| formula | space group | functional | result |
|---|---|---|---|
| tetragonal NbV4Fe5 | P4/mmm | r²SCAN | absorption of a small sphere in water (400 to 700 nm) 11 μm²/μm³; absorption of a small sphere in water (700 to 1350 nm) 5.3 μm²/μm³ |
| orthorhombic LaInGaSn | Pmmm | r²SCAN | quadrupole coupling size (In) 163 MHz; highest NQR line (In) 26.9 MHz; field gradient Vzz (Ga) 6.95 ×10²¹ V/m²; field gradient's asymmetry (Ga) 0.46; quadrupole coupling size (Ga) 28.7 MHz; highest NQR line (Ga) 14.9 MHz |
| rhombohedral BaAcSbTe | R3m | r2SCAN+rVV10 shifted to the HSE06 gap | calculated onset above band gap 0.32 eV; onset of direct absorption at 10 per μm 1.69 eV; direct absorption at 589 nm 16 per μm; efficiency of an ideal solar cell 0.5 μm thick by direct absorption 23.2 % |
| Li2MgPt2Si2 | R-3m | r²SCAN | states at the Fermi level per eV per atom of its element (Pt 5d) 0.20; states at the Fermi level per eV per atom of its element (Si 3p) 0.49 |
| monoclinic Ba2Rh2In | C2/c | r²SCAN | wavelength (dip in reflectance) 560 nm; reflectance (dip in reflectance) 49 % |
| HfRh5P | P4/mmm | r²SCAN | reflectance (450 nm) 57 %; reflectance (550 nm) 51 %; reflectance (633 nm) 49 %; reflectance (650 nm) 50 % |
| monoclinic Zr2Cr3Mn | C2/m | r²SCAN | elastic constant (C46) -0.6 GPa |
| Lu2Hf2O7 | C2/m | r2SCAN with spin–orbit coupling | r2SCAN gap with the coupling 4.49 eV |